Calculated properties

hexagonal TlBiZr2Cl4 (space group P-6m2); r2SCAN+rVV10, for the best-conducting or the mean polarisation; ħω_p of the lowest plasmon (most conductive polarisation or polarisation average) 5.27 eV
orthorhombic CaMgIn (space group Pnma); r2SCAN, for the best-conducting or the mean polarisation; ħω_p of the lowest plasmon (most conductive polarisation or polarisation average) 11.04 eV
cubic NbSe2 (space group Fd-3m); r2SCAN, for the best-conducting or the mean polarisation; ħω_p of the lowest plasmon (most conductive polarisation or polarisation average) 20.63 eV
orthorhombic ScMgGe (space group Pnma), wavelength: 633, thickness: 10; PBE, for the best-conducting or the mean polarisation; ħω_p of the lowest plasmon (most conductive polarisation or polarisation average) 14.44 eV